Simulation summary

crystal; case; functional; remark; nuclear quadrupole coupling constant C_Q of ⁶⁷Zn [MHz]; asymmetry parameter η of the electric field gradient tensor
a-InGaZnO4 cooled at a rate of 270 × 10¹² K/s; "Zn atom (bonded to 4 O; 2.67 Å from the defect) at an O vacancy holding one H (charge +1; as H on metal; the missing O was bonded to 1 In, 1 Ga and 1 Zn; nearest metals Ga at 2.0 Å, In at 2.1 Å, Zn at 2.7 Å, In at 3.1 Å and Ga at 3.4 Å)"; r2SCAN; "such values missed their lab check; a learned potential made the glass; the sign means little, as η is near 1"; -26.8; 0.96